DFT results

Calculations on trigonal Al3NPSb (P3m1, no. 156) with DFT (PBEsol) yield a formation energy of -0.28 eV per atom.
Calculations on orthorhombic ZrSi2O6 (C222, no. 21) (+2% uniaxial strain along [100], other dimensions held) with HSE06@PBE yield a theoretical smallest direct gap of 6.895 eV.